compound & space group & case & functional & result \\
\hline
Ta2AlC & P63/mmc & Rh on Al's site & DFT (r2SCAN) & local magnetic moment on Rh 0 Bohr magnetons; relaxation volume 1.5 Å³; nearest Rh–Al separation 2.70 angstrom; nearest Rh–Ta separation 2.80 angstrom \\
Ta$_2$C (ditantalum carbide) & P$\bar{3}$m1 & vacancy-assisted Rh migration, replacing tantalum, with a tantalum-site vacancy as its partner & DFT (r2SCAN) & transition-state rhodium magnetic moment 0 Bohr magnetons; relaxation volume ΔV$_{rel}$ at the transition state -6.0 Å³; d$_{min}$(Rh-C) at the TS 2.21 angstrom; d$_{min}$(Rh-Ta) at the TS 2.70 angstrom \\
Ti$_2$N (dititanium nitride) & P4$_2$/mnm & Rh replacing Ti (Rh$_{Ti}$) & DFT (r2SCAN) & local magnetic moment on Rh 0 Bohr magnetons; relaxation volume -1.1 Å³; nearest Rh–N separation 2.05 angstrom \\